First-principles data

Task: estimate the PBEsol result for TiSn2SiO8 in P3m1 (remark: doubtful: the cell and its end members may not have kept one structure).
Answer: energy of mixing from TiSi3O8 and TiSn3O8 in the P3m1 structure 8.131 meV/atom

Q: What does PBEsol give for TiSnSi2O8 in P3m1 (remark: doubtful: the cell and its end members may not have kept one structure)?
A: The energy of mixing from TiSi3O8 and TiSn3O8 in the P3m1 structure is 2.724 meV/atom.